Simulation summary

- Lu₃SnC (space group Pm3̄m, no. 221): MS0 formation energy -0.7 eV/atom
- cadmium silicon diphosphide (CdSiP₂) (space group I4̄2d, no. 122): HSE06 hybrid DFT formation energy -0.3 eV/atom; vs observed: formation enthalpy -108.8 kJ/mol